First-principles data

Nb2CN [P3m1], under uniaxial strain of -1% in the [1-100] direction by PBE => DOS near EF (about ±0.2 eV) 0.685 states/eV per atom, energy relative to the unstrained structure 0.116 meV/atom, uniaxial stress (tension positive) -0.603 GPa